[r2SCAN+rVV10] wurtzite Al0.67Sc0.33N(0001) film sandwiched between two W(110) electrodes under short-circuit boundary conditions, 8 cation planes thick, ordered alloy with zigzag chains of the rarer cation, bcc W strained to fit the film, abrupt single-domain model, with 1/3 N removed for each outermost cation at its top interface, polarized away from the top interface, at the interface that the polarization points away from (remark: not checked against measurements): areal density of contacts from the film's Al to the electrode's W = 19.3 per nm², shortest length of contacts from the film's Al to the electrode's W = 2.63 Å, mean length of contacts from the film's Al to the electrode's W = 2.89 Å